Calculated properties

With ωB97M-V/C-PCM//B3LYP-D4, we obtain for the aqueous cleavage of the Ge-O bond of Ge(GeH3)2(OH)-OGeH3 (a cluster model of germanium's native oxide) by H2O2 (keeping its O-O bond) (associative pathway, 3 additional explicit waters, etchant concentration 1 mol/L) (remark: this method missed its lab check; in ωB97M-V/SMD it lies below a neighboring minimum, so is no barrier from that side) a Gibbs energy of the first transition state relative to the separated reactants (Ge-O forms and 2 H transfers, 25 °C) of 91.8 kJ/mol and a Gibbs energy of the second transition state relative to the separated reactants (H transfer, 25 °C) of 88.4 kJ/mol.

Calculations on the aqueous cleavage of the B-O bond of BF2-OSi(OH)3 (a cluster model of borosilicate glass) by HO2⁻ (keeping its O-O bond) (associative pathway, 3 additional explicit waters, etchant concentration 1 mol/L) with PBE0-D3(BJ)/SMD//B3LYP-D4 (remark: this method missed its lab check; no saddle was found, so a constrained structure stands in for it) yield a Gibbs energy of the first transition state relative to the separated reactants (B-O forms and 2 H transfers, 25 °C) of -15.6 kJ/mol and a Gibbs energy of the third transition state relative to the separated reactants (B-O breaks, 25 °C) of -4.4 kJ/mol.

With PBE0-D3(BJ)/SMD//B3LYP-D4, we obtain for the Si-Si bond oxidation of SiH₃-SiH₃ (silicon cluster model) by H₂O₂ in aqueous solution (4 extra explicit H2O, [etchant] = 1 M, multistep oxidation pathway) (remark: this method missed its lab check; in ωB97M-V/SMD it lies below a neighboring minimum, so is no barrier from that side) a Gibbs energy of the first transition state relative to the separated reactants (Si-O forms and 2 H transfers, 25 °C) of 81.0 kJ/mol.

Calculations on the Ge–H oxidation reaction between the germanium model cluster Ge(GeH₃)(OH)₂-H and H₂O₂ in water (3 extra explicit H2O, [etchant] = 1 M, multistep oxidation pathway) with ωB97M-V/SMD//B3LYP-D4 (remark: this method missed its lab check; in ωB97M-V/SMD it lies below a neighboring minimum, so is no barrier from that side) yield a Gibbs energy of the first transition state relative to the separated reactants (Ge-O forms and 2 H transfers, 25 °C) of 87.6 kJ/mol.

Calculations on the aqueous cleavage of the Ge-O bond of Ge(GeH3)3-OH (a cluster model of germanium) by water (3 further explicit waters, in pure water, associative path) with ωB97M-V/C-PCM//B3LYP-D4 (remark: this method missed its lab check; in ωB97M-V/SMD it lies below a neighboring minimum, so is no barrier from that side) yield a Gibbs energy of the first transition state relative to the separated reactants (Ge-O forms and 2 H transfers, 25 °C) of 109.6 kJ/mol and a Gibbs energy of the second transition state relative to the separated reactants (Ge-O breaks and 2 H transfers, 25 °C) of 108.9 kJ/mol.

Calculations on the cleavage of the Si–Si bond in the Si cluster model SiF₃-SiH₂F by aqueous F⁻ (associative pathway, 3 additional explicit waters, etchant concentration 1 mol/L) with DLPNO-CCSD(T)/CBS//B3LYP-D4 plus ωB97M-V/SMD solvation (remark: this method missed its lab check; no saddle was found, so a constrained structure stands in for it) yield a Gibbs energy of the first transition state relative to the separated reactants (Si-F forms, 25 °C) of 38.8 kJ/mol and a Gibbs energy of the third transition state relative to the separated reactants (Si-Si breaks, 25 °C) of 54.5 kJ/mol.

With ωB97M-V/SMD//B3LYP-D4, we obtain for the aqueous cleavage of the Si-P bond of SiF3-PH2 (a cluster model of phosphorus-doped silicon) by water (3 further explicit waters, in pure water, associative path) (remark: this method missed its lab check; no saddle was found, so a constrained structure stands in for it) a Gibbs energy of the first transition state relative to the separated reactants (Si-O forms, 25 °C) of 26.3 kJ/mol and a Gibbs energy of the fourth transition state relative to the separated reactants (Si-O forms, 25 °C) of 12.6 kJ/mol.

Calculations on Si–O bond hydrolysis of SiH(SiH₃)₂–OH (Si cluster model) in water (extra explicit H2O: 3, medium: pure water, mechanism: associative) with LC-ωPBE-D3(BJ)/SMD//B3LYP-D4 (remark: this method missed its lab check; in ωB97M-V/SMD it lies below a neighboring minimum, so is no barrier from that side) yield a Gibbs energy of the first transition state relative to the separated reactants (Si-O forms and 2 H transfers, 25 °C) of 90.0 kJ/mol and a Gibbs energy of the second transition state relative to the separated reactants (H transfer, 25 °C) of 91.3 kJ/mol.